Simulation summary

Cu1 Nb1 (space group P4/mmm, no. 123) / HSE06 (remark: doubtful: it includes the strain energy of another functional's geometry) / heat of formation: 0.16 eV/atom